compound & symmetry & system & method & remark & isotropic hyperfine parameter a for ¹⁷O [MHz] & anisotropic ¹⁷O hyperfine coupling constant b (A∥ = a + 2b) [MHz] \\
\hline
α-quartz SiO2 & P3221 & Y on Si's site, charge +1, spin 1, about C1 symmetry, nucleus: O with 1 Si at 1.67 Å and 1 Y at 2.38 Å, 2.84 Å from the atom with the most spin & r2SCAN on HSE06 geometries & a lower, rearranged state exists; in a test radical the isotropic part was over 25% off the all-electron value & -46.9 & -59.2 \\